{"formula": "As2 Bi1 S4", "sg": "No. 1", "case": "substitutional tellurium impurity at the arsenic site (Te(As)) (site 4 of 4), substituted fraction x = 1/8", "xc": "r2SCAN+D3(BJ)-ATM", "total magnetization of the cell [μ_B]": 1, "maximum local spin moment [μ_B]": 0.248}
{"formula": "As1 Sr1", "sg": "No. 71", "case": "neutral arsenic-site vacancy (V(As)), cell size N_atoms = 32", "xc": "TPSS", "remark": "doubtful: the moment doesn't fit the electron count, so bands are partly filled on this k-mesh", "total magnetization of the cell [μ_B]": 0.500, "maximum local spin moment [μ_B]": 0.042}
{"formula": "ordered Cd0.875Zn0.125Se0.625Te0.375", "sg": "No. 6", "case": "substitutional phosphorus impurity at the selenium site (P(Se)) (site 2 of 5), substituted fraction x = 1/10", "xc": "PBEsol", "remark": "doubtful: the moment doesn't fit the electron count, so bands are partly filled on this k-mesh", "total magnetization of the cell [μ_B]": 0.504, "maximum local spin moment [μ_B]": 0.120}
{"formula": "F4 O2 Rb2 Te1", "sg": "No. 87", "case": "neutral rubidium-site vacancy (V(Rb)), cell size N_atoms = 36", "xc": "MS0", "total magnetization of the cell [μ_B]": 1.001, "maximum local spin moment [μ_B]": 0.140}
{"formula": "Ag1 Cu2 P1 S4", "sg": "No. 31", "case": "substitutional iron impurity at the phosphorus site (Fe(P)), substituted fraction x = 1/4", "xc": "r2SCAN+rVV10", "total magnetization of the cell [μ_B]": 3, "maximum local spin moment [μ_B]": 3.154}
{"formula": "L21 Co2FeSi", "case": "substitutional ruthenium impurity at the cobalt site (Ru(Co)), substituted fraction x = 1/16", "xc": "HSE06", "remark": "doubtful", "total magnetization of the cell [μ_B]": 47}
{"formula": "monoclinic yttrium oxide", "sg": "No. 12", "case": "substitutional tantalum impurity at the yttrium site (Ta(Y)) (site 2 of 3), substituted fraction x = 1/18", "xc": "OFR2", "total magnetization of the cell [μ_B]": 2, "maximum local spin moment [μ_B]": 0.938}
{"formula": "L12 Pd3Sn", "sg": "Pm-3m", "case": "Mg substituting for Sn, 1 in 8", "xc": "r2SCAN+D3(BJ)", "remark": "doubtful", "total magnetization of the cell [μ_B]": 0.351, "maximum local spin moment [μ_B]": 0.017}
{"formula": "fergusonite gadolinium niobate", "case": "substitutional carbon impurity at the oxygen site (C(O)) (3-fold site), substituted fraction x = 1/16", "xc": "HSE06", "total magnetization of the cell [μ_B]": 30, "maximum local spin moment [μ_B]": 6.877}
{"formula": "ordered PbSn2Se2.5Te0.5", "sg": "No. 156", "case": "substitutional indium impurity at the tin site (In(Sn)) (site 2 of 4), substituted fraction x = 1/12", "xc": "r2SCAN", "remark": "doubtful: the moment doesn't fit the electron count, so bands are partly filled on this k-mesh", "total magnetization of the cell [μ_B]": 0.778, "maximum local spin moment [μ_B]": 0.169}
{"formula": "Ba1 Ga3 Mn1", "sg": "No. 123", "case": "substitutional germanium impurity at the gallium site (Ge(Ga)), substituted fraction x = 1/18", "xc": "r2SCAN+rVV10", "remark": "doubtful", "total magnetization of the cell [μ_B]": 0.000, "maximum local spin moment [μ_B]": 2.519}
{"formula": "Ba4 P2 S1", "sg": "No. 141", "case": "neutral fluorine in an interstitial position (F(i)), cell size N_atoms = 28", "xc": "MVS", "total magnetization of the cell [μ_B]": 0.972}
{"formula": "Au2 F8 Mg1", "sg": "No. 14", "case": "substitutional gallium impurity at the magnesium site (Ga(Mg)), substituted fraction x = 1/4", "xc": "PBEsol", "remark": "doubtful", "total magnetization of the cell [μ_B]": 0.294, "maximum local spin moment [μ_B]": 0.027}
{"formula": "orthorhombic Ca3Mn2O7", "sg": "No. 36", "case": "substitutional fluorine impurity at the oxygen site (F(O)) (site 3 of 4), substituted fraction x = 1/28", "xc": "r2SCAN", "remark": "not the ground state", "total magnetization of the cell [μ_B]": 25, "maximum local spin moment [μ_B]": 2.768}
{"formula": "CsCdVCl6", "sg": "P312", "case": "neutral Xe interstitial, 27-atom cell", "xc": "r2SCAN", "total magnetization of the cell [μ_B]": 6, "maximum local spin moment [μ_B]": 1.812}
{"formula": "delafossite silver indium oxide", "case": "substitutional bismuth impurity at the silver site (Bi(Ag)), substituted fraction x = 1/7", "xc": "r2SCAN", "total magnetization of the cell [μ_B]": 1.926}
{"formula": "MoSi2-type Au2Al", "case": "substitutional molybdenum impurity at the aluminum site (Mo(Al)), substituted fraction x = 1/9", "xc": "PBEsol", "remark": "doubtful", "total magnetization of the cell [μ_B]": 0.840}
{"formula": "At1 Cu1 O2 Sr2", "sg": "No. 166", "case": "substitutional cobalt impurity at the copper site (Co(Cu)), substituted fraction x = 1/4", "xc": "r2SCAN", "total magnetization of the cell [μ_B]": 2, "maximum local spin moment [μ_B]": 1.800}
{"formula": "sodium hexafluorotitanate (Na2TiF6)", "sg": "No. 162", "case": "neutral sodium-site vacancy (V(Na)), cell size N_atoms = 27", "xc": "r2SCAN+D3(BJ)", "total magnetization of the cell [μ_B]": 1, "maximum local spin moment [μ_B]": 0.168}
{"formula": "iron(II) molybdate (FeMoO4)", "sg": "No. 216", "case": "substitutional vanadium impurity at the molybdenum site, substituted fraction x = 1/4", "xc": "r2SCAN", "total magnetization of the cell [μ_B]": 17, "maximum local spin moment [μ_B]": 3.561}
{"formula": "Cl4 O1 Re1", "sg": "No. 79", "case": "neutral chlorine-site vacancy (V(Cl)), cell size N_atoms = 30", "xc": "r2SCAN", "total magnetization of the cell [μ_B]": 6, "maximum local spin moment [μ_B]": 0.693}
{"formula": "In1 Mn2 O6 Sc1", "sg": "No. 146", "case": "substitutional gallium impurity at the indium site (Ga(In)), substituted fraction x = 1/4", "xc": "WC", "total magnetization of the cell [μ_B]": 32, "maximum local spin moment [μ_B]": 4.103}
{"formula": "Co1 Li2 S4 Sn1", "sg": "No. 7", "case": "substitutional antimony impurity at the cobalt site (Sb(Co)), substituted fraction x = 1/4", "xc": "PBEsol", "total magnetization of the cell [μ_B]": 8, "maximum local spin moment [μ_B]": 2.044}
{"formula": "Mg4 O7 Zn3", "sg": "No. 160", "case": "substitutional nitrogen impurity at the oxygen site (N(O)) (site 5 of 7), N doping level: 4.76%", "xc": "PBEsol", "total magnetization of the cell [μ_B]": 1, "maximum local spin moment [μ_B]": 0.319}
{"formula": "Al4 N3 P1", "sg": "No. 6", "case": "substitutional silicon impurity at the nitrogen site (Si(N)) (site 2 of 3), substituted fraction x = 1/12", "xc": "LAK", "total magnetization of the cell [μ_B]": 1, "maximum local spin moment [μ_B]": 0.216}
{"formula": "Mn1 N2 W1", "sg": "No. 194", "case": "substitutional chromium impurity at the tungsten site (Cr(W)), substituted fraction x = 1/8", "xc": "PBEsol", "remark": "doubtful", "total magnetization of the cell [μ_B]": 19.41}
{"formula": "ordered Sr0.5Ca0.5SnO3", "sg": "No. 31", "case": "substitutional sodium impurity at the calcium site (Na(Ca)), substituted fraction x = 1/4", "xc": "PBEsol", "remark": "doubtful", "total magnetization of the cell [μ_B]": 0.193, "maximum local spin moment [μ_B]": 0.014}
{"formula": "niobium arsenide (NbAs)", "sg": "No. 109", "case": "substitutional manganese impurity at the arsenic site (Mn(As)), substituted fraction x = 1/18", "xc": "r2SCAN", "remark": "doubtful: the moment doesn't fit the electron count, so bands are partly filled on this k-mesh", "total magnetization of the cell [μ_B]": 3.49, "maximum local spin moment [μ_B]": 3.719}
{"formula": "Ca1 Se4 Y2", "sg": "No. 74", "case": "substitutional phosphorus impurity at the selenium site (P(Se)) (4-fold site), substituted fraction x = 1/32", "xc": "r2SCAN", "total magnetization of the cell [μ_B]": 1, "maximum local spin moment [μ_B]": 0.540}
{"formula": "β-zinc oxalate", "case": "substitutional gallium impurity at the zinc site (Ga(Zn)), substituted fraction x = 1/6", "xc": "mBEEF", "total magnetization of the cell [μ_B]": 1, "maximum local spin moment [μ_B]": 0.090}
{"formula": "Bi1 O2 Y2", "sg": "No. 139", "case": "substitutional chromium impurity at the bismuth site (Cr(Bi)), substituted fraction x = 1/5", "xc": "r2SCAN", "total magnetization of the cell [μ_B]": 4, "maximum local spin moment [μ_B]": 4.434}
{"formula": "Cu1 Ga1 Mg2 S4", "sg": "No. 121", "case": "substitutional platinum impurity at the copper site (Pt(Cu)), substituted fraction x = 1/5", "xc": "rMS-RPBEl", "total magnetization of the cell [μ_B]": 0.999, "maximum local spin moment [μ_B]": 0.489}